Calculated properties

## orthorhombic ordered CsCuClI0.5Br0.5 [Amm2, No. 38]
BEEF-vdW results
energy relative to the composition-weighted average of CsCuClBr and CsCuClI in their Cmcm forms: 4.008 meV per atom